Relaxed structures from a DFT study of interstitial Be at the Ga core of the 30° Shockley partial in GaSb (F-43m)

They can include metastable forms and reference structures, such as a clean host or a free molecule. Learned potentials proposed many of the starting structures, and made any amorphous part.

The defect in the perfect supercell (BeGa288Sb288, charge +2), relaxed in r2SCAN:
577
Lattice="22.5373 -21.2484 0 22.5373 21.2484 0 0 0 17.3492" pbc="T T T"
Sb 22.538 -18.591 0.001
Ga 25.041 -17.708 0.001
Sb 25.042 -15.05 0
Sb 17.529 -15.05 0.001
Ga 20.032 -14.167 0.001
Ga 27.545 -14.167 0.001
Sb 12.521 -11.507 0.001
Sb 20.032 -11.509 0.001
Sb 27.547 -11.509 0.001
Ga 15.024 -10.624 0.001
Ga 22.536 -10.626 0.002
Ga 30.051 -10.627 0.004
Sb 15.025 -7.967 0.001
Sb 22.532 -7.968 0.003
Sb 30.056 -7.969 0.001
Ga 10.016 -7.084 0
Ga 17.528 -7.084 0.001
Ga 25.033 -7.084 0.008
Ga 32.56 -7.086 0.011
Sb 10.017 -4.426 0
Sb 17.529 -4.426 0
Sb 25.039 -4.426 0.002
Sb 32.556 -4.428 0.009
Sb 40.075 -4.437 0.004
Ga 5.008 -3.542 0.001
Ga 12.52 -3.543 0.001
Ga 20.033 -3.543 0.001
Ga 27.542 -3.542 0.008
Ga 35.061 -3.548 0.012
Sb 5.009 -0.884 0
Sb 12.521 -0.885 0
Sb 20.034 -0.885 0
Sb 27.546 -0.884 0.003
Sb 35.062 -0.889 0.003
Sb 42.572 -0.886 0.001
Ga 0 -0.001 0.001
Ga 7.513 -0.001 0.001
Ga 15.025 -0.002 0.001
Ga 22.537 -0.001 0.002
Ga 30.048 0.003 0.008
Ga 37.564 -0.002 0.004
Sb 7.513 2.657 0
Sb 15.026 2.656 0
Sb 22.538 2.657 0.001
Sb 30.049 2.66 0.003
Sb 37.563 2.656 0.002
Ga 10.017 3.54 0.001
Ga 17.529 3.539 0.002
Ga 25.041 3.54 0.002
Ga 32.551 3.549 0.009
Ga 40.066 3.54 0.002
Sb 10.019 6.198 0.001
Sb 17.531 6.196 0.002
Sb 25.043 6.198 0.001
Sb 32.553 6.204 0.003
Ga 12.524 7.08 0.003
Ga 20.033 7.084 0.002
Ga 27.545 7.082 0.001
Ga 35.058 7.084 0.002
Sb 12.534 9.736 0.004
Sb 20.032 9.741 0.001
Sb 27.546 9.74 0
Ga 22.535 10.622 0.001
Ga 30.049 10.624 0.001
Sb 22.54 13.28 0.001
Sb 30.05 13.282 -0.001
Ga 25.042 14.165 0.001
Sb 25.043 16.823 0
Ga 20.035 17.703 0.004
Ga 36.333 -7.101 2.119
Ga 21.285 -17.708 2.17
Sb 28.799 -15.051 2.169
Sb 21.286 -15.05 2.169
Ga 16.276 -14.166 2.17
Ga 23.789 -14.167 2.17
Sb 16.277 -11.508 2.169
Sb 23.79 -11.509 2.169
Sb 31.305 -11.51 2.17
Ga 11.268 -10.624 2.17
Ga 18.78 -10.625 2.17
Ga 26.293 -10.626 2.17
Sb 11.268 -7.966 2.169
Sb 18.779 -7.967 2.17
Sb 26.296 -7.968 2.169
Sb 33.818 -7.966 2.176
Ga 13.771 -7.084 2.17
Ga 21.281 -7.084 2.172
Ga 28.802 -7.084 2.171
Sb 6.261 -4.425 2.168
Sb 13.773 -4.426 2.169
Sb 21.285 -4.426 2.169
Sb 28.799 -4.426 2.173
Sb 36.313 -4.437 2.177
Ga 8.764 -3.542 2.17
Ga 16.276 -3.543 2.17
Ga 23.788 -3.542 2.172
Ga 31.302 -3.543 2.176
Ga 38.813 -3.546 2.166
Sb 1.253 -0.885 2.169
Sb 8.765 -0.884 2.169
Sb 16.278 -0.885 2.168
Sb 23.79 -0.884 2.17
Sb 31.303 -0.885 2.173
Sb 38.816 -0.887 2.17
Ga 3.756 -0.001 2.17
Ga 11.268 -0.001 2.17
Ga 18.781 -0.003 2.169
Ga 26.293 -0.001 2.172
Ga 33.808 -0.004 2.172
Ga 41.319 -0.002 2.17
Sb 3.757 2.657 2.169
Sb 11.27 2.657 2.168
Sb 18.783 2.655 2.168
Sb 26.294 2.657 2.171
Sb 33.807 2.655 2.171
Sb 41.319 2.657 2.169
Ga 6.26 3.54 2.17
Ga 13.774 3.539 2.17
Ga 21.285 3.54 2.17
Ga 28.797 3.542 2.173
Ga 36.31 3.541 2.171
Sb 13.776 6.196 2.17
Sb 21.287 6.198 2.169
Sb 28.798 6.2 2.17
Sb 36.31 6.199 2.169
Ga 8.765 7.081 2.17
Ga 16.274 7.092 2.164
Ga 23.79 7.082 2.17
Ga 31.3 7.086 2.172
Sb 23.79 9.739 2.168
Sb 31.301 9.743 2.17
Sb 16.271 9.752 2.155
Ga 11.271 10.624 2.166
Ga 18.777 10.626 2.17
Ga 26.293 10.624 2.169
Sb 18.768 13.283 2.155
Sb 26.297 13.281 2.167
Ga 21.273 14.163 2.163
Ga 28.799 14.165 2.169
Sb 21.288 16.821 2.17
Ga 23.791 17.705 2.17
Sb 22.538 -18.591 4.338
Ga 25.041 -17.708 4.338
Sb 25.042 -15.05 4.338
Sb 17.529 -15.05 4.338
Ga 20.033 -14.167 4.338
Ga 27.545 -14.167 4.338
Sb 12.52 -11.508 4.338
Sb 20.033 -11.508 4.338
Sb 27.547 -11.509 4.337
Ga 15.024 -10.625 4.338
Ga 22.537 -10.625 4.338
Ga 30.05 -10.627 4.338
Sb 15.023 -7.967 4.338
Sb 22.538 -7.967 4.337
Sb 30.054 -7.968 4.339
Ga 10.016 -7.083 4.338
Ga 17.526 -7.084 4.339
Ga 25.042 -7.084 4.338
Ga 32.558 -7.086 4.341
Sb 10.017 -4.425 4.337
Sb 17.529 -4.426 4.338
Sb 25.042 -4.426 4.339
Sb 32.557 -4.427 4.342
Sb 40.068 -4.428 4.335
Ga 5.009 -3.542 4.338
Ga 12.52 -3.542 4.338
Ga 20.032 -3.542 4.339
Ga 27.546 -3.543 4.341
Ga 35.062 -3.546 4.342
Sb 5.009 -0.884 4.337
Sb 12.521 -0.885 4.337
Sb 20.034 -0.884 4.338
Sb 27.547 -0.885 4.34
Sb 35.061 -0.887 4.34
Sb 42.572 -0.885 4.337
Ga 0 -0.001 4.338
Ga 7.512 -0.001 4.338
Ga 15.025 -0.002 4.338
Ga 22.537 -0.001 4.339
Ga 30.05 -0.001 4.342
Ga 37.563 -0.002 4.338
Sb 7.513 2.657 4.338
Sb 15.027 2.656 4.337
Sb 22.538 2.657 4.338
Sb 30.051 2.657 4.339
Sb 37.563 2.657 4.338
Ga 10.017 3.54 4.338
Ga 17.529 3.541 4.335
Ga 25.041 3.541 4.34
Ga 32.554 3.541 4.339
Ga 40.066 3.54 4.338
Sb 10.018 6.197 4.337
Sb 17.53 6.199 4.329
Sb 25.042 6.199 4.338
Sb 32.554 6.199 4.338
Ga 12.521 7.081 4.338
Ga 20.033 7.082 4.338
Ga 27.545 7.083 4.339
Ga 35.057 7.083 4.339
Sb 12.523 9.739 4.335
Sb 20.034 9.74 4.335
Sb 27.546 9.741 4.337
Ga 15.027 10.623 4.333
Ga 22.537 10.623 4.337
Ga 30.048 10.626 4.338
Sb 15.026 13.281 4.311
Sb 22.537 13.281 4.329
Sb 30.05 13.283 4.338
Ga 17.529 14.161 4.333
Ga 25.04 14.164 4.334
Sb 25.044 16.822 4.337
Ga 20.033 17.705 4.338
Ga 21.285 -17.708 6.507
Sb 28.798 -15.051 6.506
Sb 21.285 -15.05 6.506
Ga 16.276 -14.166 6.507
Ga 23.789 -14.167 6.507
Sb 16.277 -11.508 6.506
Sb 23.789 -11.509 6.506
Sb 31.303 -11.51 6.506
Ga 11.267 -10.624 6.507
Ga 18.78 -10.625 6.507
Ga 26.293 -10.626 6.506
Sb 11.268 -7.966 6.506
Sb 18.78 -7.967 6.505
Sb 26.294 -7.968 6.507
Sb 33.812 -7.972 6.507
Ga 13.771 -7.083 6.507
Ga 21.283 -7.084 6.506
Ga 28.798 -7.085 6.507
Ga 36.315 -7.088 6.482
Sb 6.261 -4.425 6.506
Sb 13.773 -4.425 6.506
Sb 21.285 -4.426 6.506
Sb 28.799 -4.427 6.509
Sb 36.317 -4.43 6.508
Ga 8.764 -3.542 6.507
Ga 16.276 -3.542 6.507
Ga 23.788 -3.542 6.507
Ga 31.302 -3.542 6.509
Ga 38.82 -3.543 6.506
Sb 1.253 -0.884 6.506
Sb 8.765 -0.885 6.506
Sb 16.277 -0.884 6.506
Sb 23.79 -0.884 6.507
Sb 31.303 -0.884 6.51
Sb 38.816 -0.885 6.506
Ga 3.756 -0.001 6.507
Ga 11.268 -0.002 6.507
Ga 18.78 0.001 6.506
Ga 26.294 -0.001 6.509
Ga 33.806 0 6.508
Ga 41.319 -0.001 6.507
Sb 3.757 2.657 6.506
Sb 11.269 2.656 6.506
Sb 18.781 2.659 6.505
Sb 26.294 2.657 6.507
Sb 33.807 2.658 6.507
Sb 41.319 2.657 6.506
Ga 6.26 3.54 6.507
Ga 13.773 3.538 6.506
Ga 21.285 3.541 6.507
Ga 28.797 3.541 6.508
Ga 36.31 3.541 6.507
Sb 13.775 6.195 6.504
Sb 21.285 6.199 6.506
Sb 28.798 6.199 6.506
Sb 36.31 6.199 6.506
Ga 8.765 7.08 6.506
Ga 16.281 7.073 6.502
Ga 23.789 7.082 6.507
Ga 31.301 7.084 6.506
Sb 16.284 9.728 6.495
Sb 23.79 9.74 6.506
Sb 31.301 9.742 6.505
Ga 11.271 10.617 6.506
Ga 18.784 10.62 6.506
Ga 26.293 10.624 6.507
Sb 18.794 13.279 6.495
Sb 26.292 13.282 6.504
Ga 21.294 14.163 6.501
Ga 28.795 14.165 6.506
Sb 21.289 16.822 6.504
Ga 23.791 17.706 6.506
Sb 15.065 13.252 8.621
Sb 22.538 -18.591 8.675
Ga 25.041 -17.708 8.676
Sb 25.041 -15.05 8.675
Sb 17.529 -15.05 8.675
Ga 20.032 -14.167 8.676
Ga 27.545 -14.168 8.675
Sb 12.521 -11.507 8.674
Sb 20.033 -11.509 8.674
Sb 27.546 -11.51 8.674
Ga 15.024 -10.624 8.676
Ga 22.536 -10.626 8.675
Ga 30.05 -10.63 8.676
Sb 15.025 -7.967 8.674
Sb 22.535 -7.968 8.673
Sb 30.049 -7.971 8.677
Ga 10.015 -7.083 8.675
Ga 17.528 -7.084 8.675
Ga 25.037 -7.084 8.674
Ga 32.551 -7.084 8.669
Sb 10.017 -4.426 8.675
Sb 17.529 -4.426 8.674
Sb 25.041 -4.426 8.675
Sb 32.556 -4.427 8.677
Sb 40.074 -4.428 8.672
Ga 5.008 -3.542 8.675
Ga 12.52 -3.542 8.676
Ga 20.032 -3.542 8.675
Ga 27.544 -3.543 8.678
Ga 35.056 -3.539 8.669
Sb 5.009 -0.885 8.675
Sb 12.521 -0.885 8.675
Sb 20.033 -0.883 8.674
Sb 27.547 -0.885 8.677
Sb 35.061 -0.882 8.677
Sb 42.573 -0.884 8.675
Ga 0.001 -0.001 8.676
Ga 7.512 -0.002 8.676
Ga 15.024 -0.001 8.675
Ga 22.537 -0.001 8.676
Ga 30.05 0.001 8.678
Ga 37.566 0 8.676
Sb 7.513 2.656 8.675
Sb 15.026 2.656 8.674
Sb 22.538 2.657 8.675
Sb 30.05 2.659 8.676
Sb 37.563 2.658 8.675
Ga 10.016 3.539 8.676
Ga 17.529 3.541 8.676
Ga 25.041 3.541 8.676
Ga 32.552 3.546 8.674
Ga 40.067 3.541 8.676
Sb 10.017 6.196 8.674
Sb 17.53 6.198 8.675
Sb 25.042 6.199 8.675
Sb 32.554 6.202 8.674
Ga 12.523 7.075 8.675
Ga 20.033 7.081 8.676
Ga 27.545 7.083 8.676
Ga 35.058 7.084 8.675
Sb 12.526 9.732 8.671
Sb 20.034 9.739 8.676
Sb 27.546 9.741 8.674
Ga 15.035 10.598 8.666
Ga 22.537 10.623 8.676
Ga 30.049 10.625 8.675
Sb 22.537 13.281 8.675
Sb 30.049 13.282 8.674
Ga 17.555 14.162 8.665
Ga 25.04 14.164 8.675
Sb 25.042 16.822 8.675
Ga 20.039 17.705 8.675
Ga 21.287 -17.707 10.844
Sb 28.796 -15.053 10.843
Sb 21.286 -15.049 10.843
Ga 16.277 -14.165 10.844
Ga 23.789 -14.167 10.844
Sb 16.277 -11.508 10.843
Sb 23.789 -11.509 10.843
Sb 31.298 -11.516 10.845
Ga 11.268 -10.624 10.844
Ga 18.781 -10.625 10.844
Ga 26.292 -10.627 10.843
Sb 11.268 -7.967 10.843
Sb 18.781 -7.967 10.843
Sb 26.287 -7.968 10.841
Sb 33.803 -7.988 10.837
Ga 13.772 -7.084 10.844
Ga 21.284 -7.083 10.844
Ga 28.788 -7.085 10.84
Ga 36.387 -7.14 10.814
Sb 6.261 -4.425 10.843
Sb 13.773 -4.426 10.843
Sb 21.285 -4.425 10.843
Sb 28.796 -4.428 10.848
Sb 36.327 -4.418 10.837
Ga 8.764 -3.542 10.844
Ga 16.276 -3.543 10.844
Ga 23.788 -3.542 10.845
Ga 31.296 -3.538 10.84
Ga 38.835 -3.537 10.845
Sb 1.253 -0.885 10.844
Sb 8.765 -0.884 10.844
Sb 16.278 -0.885 10.843
Sb 23.79 -0.884 10.844
Sb 31.303 -0.881 10.848
Sb 38.819 -0.879 10.845
Ga 3.756 -0.002 10.844
Ga 11.268 -0.001 10.844
Ga 18.781 -0.001 10.844
Ga 26.293 0 10.846
Ga 33.804 0.009 10.841
Ga 41.324 0.001 10.845
Sb 3.756 2.656 10.844
Sb 11.269 2.656 10.844
Sb 18.782 2.657 10.843
Sb 26.294 2.658 10.844
Sb 33.806 2.664 10.842
Sb 41.321 2.659 10.844
Ga 6.259 3.538 10.844
Ga 13.773 3.538 10.844
Ga 21.285 3.54 10.845
Ga 28.797 3.542 10.845
Ga 36.311 3.542 10.844
Sb 13.775 6.196 10.844
Sb 21.286 6.198 10.844
Sb 28.798 6.2 10.844
Sb 36.311 6.2 10.843
Ga 8.763 7.075 10.845
Ga 16.277 7.083 10.846
Ga 23.789 7.082 10.845
Ga 31.301 7.084 10.844
Sb 16.278 9.741 10.848
Sb 23.79 9.74 10.844
Sb 31.302 9.742 10.843
Ga 11.27 10.599 10.845
Ga 18.782 10.621 10.847
Ga 26.293 10.624 10.844
Sb 18.779 13.279 10.847
Sb 26.294 13.282 10.843
Ga 21.283 14.163 10.846
Ga 28.797 14.165 10.844
Sb 21.288 16.821 10.844
Ga 23.79 17.705 10.844
Sb 22.536 -18.593 13.013
Ga 25.039 -17.712 13.013
Sb 25.037 -15.055 13.012
Sb 17.532 -15.044 13.012
Ga 20.035 -14.163 13.013
Ga 27.54 -14.177 13.014
Sb 12.521 -11.508 13.012
Sb 20.035 -11.506 13.012
Sb 27.535 -11.521 13.013
Ga 30.037 -10.65 13.017
Ga 15.024 -10.625 13.013
Ga 22.538 -10.624 13.013
Sb 15.025 -7.967 13.012
Sb 22.537 -7.966 13.011
Sb 29.991 -7.996 13.024
Ga 10.016 -7.083 13.013
Ga 17.528 -7.084 13.013
Ga 25.04 -7.082 13.014
Sb 10.017 -4.426 13.012
Sb 17.529 -4.426 13.012
Sb 25.041 -4.425 13.013
Sb 32.54 -4.416 13.024
Sb 40.072 -4.428 13.017
Ga 5.008 -3.542 13.013
Ga 12.52 -3.543 13.013
Ga 20.032 -3.542 13.013
Ga 27.544 -3.541 13.018
Sb 5.009 -0.884 13.012
Sb 12.521 -0.885 13.012
Sb 20.034 -0.884 13.012
Sb 27.546 -0.884 13.014
Sb 42.572 -0.886 13.013
Sb 35.066 -0.819 13.025
Ga 0 -0.002 13.014
Ga 7.512 -0.001 13.013
Ga 15.025 -0.002 13.013
Ga 22.537 -0.001 13.014
Ga 30.049 0.001 13.018
Ga 37.581 0.018 13.018
Sb 7.513 2.656 13.012
Sb 15.026 2.655 13.012
Sb 22.538 2.657 13.013
Sb 30.05 2.658 13.013
Sb 37.57 2.671 13.013
Ga 10.017 3.539 13.013
Ga 17.529 3.54 13.013
Ga 25.041 3.541 13.014
Ga 32.552 3.543 13.014
Ga 40.074 3.549 13.014
Sb 10.018 6.196 13.013
Sb 17.53 6.198 13.013
Sb 25.042 6.199 13.013
Sb 32.554 6.2 13.012
Ga 12.522 7.077 13.015
Ga 20.033 7.082 13.014
Ga 27.545 7.083 13.013
Ga 35.058 7.082 13.013
Sb 12.523 9.733 13.017
Sb 20.034 9.739 13.015
Sb 27.546 9.741 13.012
Ga 15.027 10.617 13.022
Ga 22.537 10.623 13.014
Ga 30.049 10.624 13.013
Sb 22.537 13.281 13.013
Sb 30.05 13.282 13.012
Ga 17.533 14.162 13.022
Ga 25.04 14.165 13.012
Sb 25.043 16.823 13.012
Ga 20.036 17.704 13.014
Ga 32.495 -7.138 13.068
Ga 35.14 -6.254 13.148
Ga 35.089 -3.469 13.069
Sb 15.028 13.277 13.131
Ga 21.284 -17.709 15.182
Sb 21.285 -15.051 15.181
Sb 28.799 -15.05 15.181
Ga 16.277 -14.165 15.182
Ga 23.787 -14.168 15.183
Sb 16.278 -11.507 15.181
Sb 23.788 -11.51 15.181
Sb 31.306 -11.507 15.184
Ga 11.268 -10.625 15.181
Ga 18.781 -10.624 15.182
Ga 26.291 -10.628 15.184
Sb 11.269 -7.967 15.18
Sb 18.781 -7.967 15.181
Sb 26.28 -7.969 15.187
Sb 33.912 -7.97 15.245
Ga 13.772 -7.084 15.181
Ga 21.284 -7.083 15.181
Ga 28.777 -7.085 15.201
Be 36.334 -7.105 15.222
Sb 36.348 -4.526 15.247
Sb 6.261 -4.425 15.18
Sb 13.773 -4.426 15.181
Sb 21.285 -4.426 15.18
Sb 28.792 -4.427 15.187
Ga 8.764 -3.542 15.182
Ga 16.277 -3.543 15.182
Ga 23.788 -3.542 15.182
Ga 31.293 -3.536 15.203
Ga 38.821 -3.549 15.189
Sb 1.254 -0.884 15.181
Sb 8.765 -0.885 15.181
Sb 16.278 -0.885 15.18
Sb 23.79 -0.884 15.181
Sb 31.302 -0.878 15.187
Sb 38.814 -0.89 15.184
Ga 3.757 0 15.182
Ga 11.268 -0.002 15.182
Ga 18.781 -0.001 15.182
Ga 26.293 0 15.184
Ga 33.8 0.018 15.202
Ga 41.318 -0.005 15.183
Sb 3.757 2.657 15.181
Sb 11.269 2.655 15.181
Sb 18.782 2.657 15.181
Sb 26.294 2.657 15.182
Sb 33.804 2.671 15.188
Sb 41.319 2.655 15.182
Ga 6.261 3.541 15.182
Ga 13.773 3.538 15.181
Ga 21.285 3.54 15.183
Ga 28.797 3.542 15.183
Ga 36.312 3.543 15.185
Sb 13.775 6.195 15.183
Sb 21.286 6.198 15.182
Sb 28.798 6.199 15.181
Sb 36.311 6.201 15.181
Ga 8.767 7.083 15.183
Ga 16.279 7.08 15.185
Ga 23.789 7.082 15.182
Ga 31.301 7.083 15.182
Sb 16.276 9.736 15.192
Sb 23.79 9.74 15.181
Sb 31.302 9.741 15.18
Ga 11.275 10.618 15.189
Ga 18.777 10.625 15.181
Ga 26.293 10.624 15.182
Sb 18.784 13.283 15.191
Sb 26.294 13.282 15.18
Ga 21.286 14.163 15.184
Ga 28.797 14.165 15.181
Sb 21.288 16.822 15.182
Ga 23.79 17.706 15.181
Sb 14.961 13.326 17.233
Ga 15.023 10.674 17.345
Ga 17.48 14.148 17.345
